Simulation summary

DFT-r2SCAN run on LaAt3, Br substituting for At (2-fold site) in a sheet, 1 in 24 finished: EA = 3.56 eV
B3PW91 run on LiMg2InSe4 [Ama2] finished: absorption edge at α = 10 μm⁻¹ = 3.794 eV, optical reflectance for 589 nm light = 15.04 %, refractive index n (λ = 589 nm) = 2.267, extinction coefficient k at 589 nm = 0.000, refractive index n (λ = 193 nm) = 2.864, extinction coefficient k at 193 nm = 1.214
SOGGA run on Pd2AgTe4 [I41/amd], Se substituting for Te, 1 in 16 finished: electronic density of states near the Fermi level (within about 0.4 eV) = 0.571 states/eV per atom
DFT-r2SCAN run on Co5 Pd2 [C2/m] finished: shortest interatomic contact = 2.420 Å
DFT-HSE06 run on Hf1 N1 Ti2 [Cmmm], point defect Pb_Ti, 1 in every 18 substituted finished: ΔE_sub = 3.53 eV
DFT-PBEsol run on NiAg2Cu5 [R3m], Cd substituting for Ag (next to 6 Ag and 6 Cu), 12.5% Cd (remark: doubtful) finished: spin polarization P close to the Fermi level = -10.72 %, net spin magnetisation per cell = 0.741 μ_B, maximum local spin moment = 0.203 μ_B
DFT (LDA) run on α-Fe, point defect Pd_Fe, 1 in every 32 substituted (remark: doubtful: it includes the strain energy of another functional's geometry) finished: ΔE_sub = 0.61 eV
DFT-HSE06 run on Al1 Cu1 V1 [I4mm] finished: electronic density of states near the Fermi level (within about 0.4 eV) = 0.386 states/eV per atom
HSE06+D3 run on Bi1 C1 O3 [R3̄m], 2D sheet, 2L finished: calculated energy band gap = 3.07 eV
DFT-r2SCAN run on As1 Hg1 P1(112̄0) surface [P3m1], slab thickness = 5.2 Å (remark: doubtful: it includes the strain energy of another functional's geometry) finished: surface energy γ = 0.43 J m⁻²
DFT-PBEsol run on Al1 Nb1 Ni1 Ru1(110) surface [F4̄3m], slab thickness = 8.6 Å finished: surface energy γ = 2.10 J m⁻²
DFT-r2SCAN run on MgAl₂O₄ spinel [Fd3̄m], point defect Pt_Mg, 1 in every 8 substituted (remark: doubtful: the run may have ended in a false, metastable or unconverged electronic or spin state) finished: ΔE_sub = 9.15 eV